Computed values

When MgZn₇O₈ (Fm3̄m) is calculated with PBEsol+D3(BJ), the energy of mixing ΔE_mix (reference states: ZnO and MgO, both in space group Fm3̄m) is -12.13 meV atom⁻¹. When InGaAlP₃ (C2) is calculated with DFT (PBEsol), the unit-cell parameter a is 5.584 Å, the lattice constant b is 16.75 Å and the lattice parameter c is 5.607 Å.